First-principles data

Task: estimate the r²SCAN result for an O vacancy with added 2 F near the interface of HfO2/SiO2 on Si0.75Ge0.25(001) strained to Si (a-SiO2 region, distance d = 0.1 Å from interface 1, SiO2 on the top Si0.75Ge0.25(001) face) (remark: one site in one model; not checked against measurements).
Answer: passivation reaction energy (negative if exothermic) exchanging atoms with F2 molecules (Fermi level at mid-gap of Si0.75Ge0.25) -8.07 eV and passivation reaction energy (negative if exothermic) from 2 HF, releasing H2 (Fermi level at mid-gap of Si0.75Ge0.25) -2.43 eV

Q: What does r²SCAN give for H in an interstitial position adjacent to Si on a lattice site (H_i–Si_Ge) in diamond-cubic germanium (Fd-3m, no. 227) (at the measured lattice, charge -1, C3v symmetry, local vibrational mode: the 3rd highest of 3, 2-fold degenerate) (remark: the cell may be too small)?
A: The isotope shift of the harmonic wavenumber (³⁰Si in place of ²⁸Si at the defect's Si) is -11.1 cm-1.